Simulation summary

Q: What does r2SCAN give for an In atom (with a share of the trapped electrons; neighbours O at 2.19, 2.25, 2.25, 2.28 and 2.31 Å; nearest metal Ga at 2.76 Å; 1.67 Å from the defect) at an O vacancy (charge 0; the missing O was bonded to 1 In, 2 Ga and 1 Zn; nearest metals Ga at 1.6 Å, In at 1.7 Å, Ga at 2.5 Å, Zn at 2.6 Å and In at 3.8 Å) in amorphous oxide with a metal composition of In:Ga:Zn = 1:2:1 (remark: not checked against measurements; a learned potential made the glass; with the core hole its sign may differ)?
A: The initial-state ΔBE(In 1s) vs. the In mean in the defect-free film is 0.09 eV and the initial-state In 1s core-level binding energy shift relative to the same atom in the defect-free structure is 0.34 eV.